First-principles data

Compound; Space group; System; Functional; Remark; Surface energy γ [J/m²]
Li₆S₂Se (101); I4/mmm; 11.9 Å thick film; PET-OMat-S (machine-learned potential); -; 0.4
Rh₄MnTi₅ (110); P4/mmm; 4.2 Å thick film; r²SCAN; -; 2.2
MgY2GeO6; R-3; (11-20) surface, 5.4 Å film; HISS; doubtful: it includes the strain energy of another functional's geometry; 1.2
HfCu₂BaSe₄ (001); I222; 12.7 Å thick film; r²SCAN; -; 0.2
Rh₃Nb (111); Pm-3m; 8.9 Å thick film; SevenNet-l3i5 (machine-learned potential); -; 1.6
BiRuO₄ (001); P2₁/c; 11.0 Å thick film; BEEF-vdW; doubtful: it includes the strain energy of another functional's geometry; 0.6
MoTiN (110); I4₁md; 4.4 Å thick film; PBEsol; -; 3.0
Sc3Rh2In3; P-62m; (10-10) surface, 19.2 Å film; PBEsol; -; 1.6